MgSnN₂ [No. 33] by hybrid DFT (HSE06) -> net magnetic moment μ 0.00 μB per atom